Calculated properties

Formula & Case & Functional & Remark & Result \\
\hline
porous low-k organosilicate glass (SiCOH) with two methyl groups per three Si atoms (simulated as Si27C18O45H54) & one Cl2 molecule, in the limiting constriction of one cell, whose centre lies 2.77 Å from the nearest atom of the undistorted network, shortest contact 2.62 Å for Cl···H & PBE0-D3(BJ) on r2SCAN+rVV10 geometries & not checked against measurements; the glass is a bond-switching model; for the intact gas, which may also react with the glass; a lower path may be missing; the top is approximate, as no saddle converged & activation energy for permeation, from the gas phase to the top of the easiest path through the glass -0.25 eV; migration energy E_m (deepest site to the peak of the lowest-barrier path across the glass) 0.17 eV \\
amorphous SiO2 & one N2 molecule, at one cell's bottleneck, in a ring of 9 Si and 9 O atoms, centred 2.23 Å from the nearest atom of the undisturbed glass, closest contact N to O 2.60 Å & r2SCAN+rVV10 & not checked against measurements; a learned potential made the glass & activation energy for permeation, from the gas phase to the top of the easiest path through the glass 0.87 eV; migration energy E_m (deepest site to the peak of the lowest-barrier path across the glass) 1.17 eV; ZPVE contribution to the permeation energy barrier 0.05 eV \\